{"compound": "bare W(110) surface", "system": "reaction [C2H3O2]* + HfCp(OMe)3 → OMe* + [C2H3O2]Hf(C5H5)(OMe)2* (HfCp(OMe)3 = (cyclopentadienyl)trimethoxohafnium) at a full inhibitor layer of acetic acid (bound by AcOH → C2H3O2* + ½ H2; 7.4 per nm²), slab cell with a surface area of 1.48 nm²", "method": "r2SCAN+rVV10", "remark": "not checked against measurements; from a constrained structure, not a true saddle", "transition-state energy (relative to the separated reactants) [eV]": 4.51, "activation barrier (from the adsorbed state) [eV]": 5.10}